First-principles data

crystal	space group	case	theory	remark	result
Cr-Au-Pd compound CrAu₂Pd	P4/mmm, No. 123	-	r2SCAN	-	density of states within about 0.2 eV of the Fermi level 0.572 states/eV per atom; mean Fermi velocity 4.088 10⁵ m/s; spin polarisation near the Fermi level 76.70 %; largest spin moment on one atom 3.894 μB
L21 AlCu₂Ti	-	+1.5% uniaxial strain along [110]	HSE06	-	density of states within about 0.2 eV of the Fermi level 0.337 states/eV per atom; mean Fermi velocity 6.399 10⁵ m/s; energy relative to the unstrained cell 0.903 meV/atom; uniaxial stress, positive in tension 1.693 GPa
vanadium phosphide V₃P	Pm3̄n, No. 223	-	LDA	doubtful: the average over energy may be far from the value at the Fermi level itself, and can even change the other way	density of states within about 0.2 eV of the Fermi level 0.691 states/eV per atom
ordered Sn₀.₅Ge₁.₅C	Cm, No. 8	at 8 GPa	SCAN	-	density of states within about 0.2 eV of the Fermi level 0.253 states/eV per atom
lanthanum ruthenium zinc germanide La₂Ru₄ZnGe₃	P4̄m2, No. 115	-	r2SCAN+SOC	-	density of states within about 0.2 eV of the Fermi level 0.436 states/eV per atom
platinum molybdenum telluride PtMoTe₄	P6̄m2, No. 187	-	rVV10	-	density of states within about 0.2 eV of the Fermi level 0.489 states/eV per atom
Sc-Ni-In compound ScNi₄In	F4̄3m, No. 216	-	SCAN	-	density of states within about 0.2 eV of the Fermi level 0.719 states/eV per atom
La-Lu-Zr-Ga compound LaLuZrGa₂	I4̄m2, No. 119	at 8 GPa	WC	-	density of states within about 0.2 eV of the Fermi level 0.985 states/eV per atom
AlB2-type CaSi₂	-	-	PBEsol+SOC	-	density of states within about 0.2 eV of the Fermi level 0.523 states/eV per atom
Li-Zr compound LiZr₃	P6₃/mmc, No. 194	-	PBEsol	doubtful: the average over energy may be far from the value at the Fermi level itself, and can even change the other way	density of states within about 0.2 eV of the Fermi level 1.272 states/eV per atom
hafnium titanium indium boride HfTi₂InB	P4/mmm, No. 123	-	AM05	-	density of states within about 0.2 eV of the Fermi level 0.675 states/eV per atom
calcium germanide CaGe	Cmcm, No. 63	-	PBEsol	-	density of states within about 0.2 eV of the Fermi level 0.452 states/eV per atom; mean Fermi velocity 4.141 10⁵ m/s; shear modulus (Hill average) 36.66 GPa; Young's modulus (Hill average) 88.66 GPa; Poisson's ratio (Hill average) 0.209; longitudinal speed of sound in a polycrystal 5.061 km/s
ytterbium scandium indium oxide Yb₂ScInO	P4/mmm, No. 123	-	r2SCAN	-	density of states within about 0.2 eV of the Fermi level 3.612 states/eV per atom
lanthanum copper nickel germanide LaCuNiGe₂	I4̄m2, No. 119	-	r2SCAN	-	density of states within about 0.2 eV of the Fermi level 0.436 states/eV per atom; Drude plasma energy (mean over directions) 5.081 eV; Drude plasma energy (in the basal plane) 4.608 eV; Drude plasma energy (along c) 5.915 eV; resistivity times mean free path, ρλ (mean over directions) 12.71 10⁻¹⁶ Ω m²; resistivity times mean free path, ρλ (in the basal plane) 15.02 10⁻¹⁶ Ω m²
vanadium indium nitride V₂In₂N	R3̄m, No. 166	-	PBEsol	doubtful: two programs disagree under PBEsol	density of states within about 0.2 eV of the Fermi level 0.926 states/eV per atom; Drude plasma energy (mean over directions) 3.976 eV; Drude plasma energy (in the basal plane) 4.294 eV; Drude plasma energy (along c) 3.247 eV; resistivity times mean free path, ρλ (mean over directions) 9.536 10⁻¹⁶ Ω m²; resistivity times mean free path, ρλ (in the basal plane) 8.687 10⁻¹⁶ Ω m²
TiSeTe	P3̄m1, No. 164	-	rVV10	-	density of states within about 0.2 eV of the Fermi level 0.512 states/eV per atom